DFT results

compound  symmetry  case  theory  remark  result
gas-phase protolysis MoCp2Cl2 + N2H4 → Mo(NH2NH)CpCl2 + CpH  -  -  PBE0-D3(BJ)//ωB97X-D3(BJ)  the same calculation in ωB97M-V missed its lab check on activation energies; a far lower saddle may exist  activation enthalpy at 298 K (from separated reactants, singlet path) 67.5 kJ/mol
clean Al(111)  -  band of the symmetric C-H stretch of CH3 bonded to N (2 modes per cell) at the reacting site after the step SiMe3* → SiMe2* + Me* (earlier: SiMe3(NMe2) dissociates at its bond to NMe2), 1.1 nm² cell  PBEsol  such values missed their lab check in r2SCAN+rVV10; the product may have lower forms  harmonic wavenumber (intensity-weighted mean) 2889 cm-1
amorphous Ga-Zn oxide (Ga:Zn = 1:2)  -  O atom (neighbours Ga at 1.93 Å (which has 4 O), Ga at 1.97 Å (4 O), Zn at 2.05 Å (4 O), Ga at 2.08 Å (4 O); 2.69 Å from the defect) at an O vacancy (charge +2; the missing O was bonded to 2 Ga and 2 Zn; nearest metals Ga at 2.1 Å, Zn at 2.4 Å, Zn at 2.8 Å, Ga at 3.0 Å and Zn at 3.4 Å)  r²SCAN with half a core hole  such values missed their lab check; a learned potential made the glass; includes a lasting rearrangement of the glass  shift of the onset of the O K-edge absorption (relative to the same atom without the defect) -0.46 eV; shift of the centroid of the O K-edge absorption (relative to the same atom without the defect) -0.39 eV
α-quartz SiO2  P3221  C on O's site next to C on O's site, in its lowest form at each charge  HSE06  the supercell may bias an open shell's anisotropy; depends on the cell's size; not checked against measurements  change in formation energy at a hydrostatic volume change of -1.5% (charge -1, Fermi level at the valence band top) -38 meV; change in formation energy at a hydrostatic volume change of +1.5% (charge -1, Fermi level at the valence band top) 51 meV; change in formation energy at -2% biaxial strain in the (001) plane (charge -1, Fermi level at the valence band top) -112 meV; change in formation energy at +2% biaxial strain in the (001) plane (charge -1, Fermi level at the valence band top) 203 meV; change in formation energy at -1% strain under uniaxial stress along [100] in the most favourable orientation (charge -1, Fermi level at the valence band top) -82 meV; change in formation energy at +1% strain under uniaxial stress along [100] in the most favourable orientation (charge -1, Fermi level at the valence band top) -44 meV